Crystal; System; Functional; Remark; Ti 2p3/2 BE (vs. EF, one-point calibration to experiment) [eV]
pristine TiN (100) facet; "surface Ti atom (bonded to 5 N, and to 2 N of the adsorbate; 0.2 Å above the adsorbate-free surface's top heavy atom) beside intact adsorbed N2O, adsorbate coverage of 0.86 per nm²"; r2SCAN ΔSCF on r2SCAN+rVV10 geometries; "its lab check passed, but had no case like this; its calibration, in a metal, may not carry over; at best metastable, as a reacted form is lower"; 455.08